Simulation summary

When CoCrO$_3$ (R$\bar{3}$) is calculated with r2SCAN (remark: doubtful: the run may have ended in a false, metastable or unconverged electronic or spin state), the lowest optical phonon at the zone centre (negative if imaginary) is -867.2 cm⁻¹.
We ran HSE06+D3(BJ) on Ga$_3$Al$_3$TeSe$_2$S$_3$ (P31m) and found that its calculated smallest direct gap is 2.222 eV.
We ran SevenNet-0 (machine-learned potential) on Ta$_3$Co$_4$Rh (Cmmm) and found that its volume is 13.6 Å³ per atom.
We ran EV93 on Au$_2$ZnCl$_4$ (I$\bar{4}$2m) (remark: doubtful) and found that its hole mass (harmonic mean over directions) is 5.185 m_e.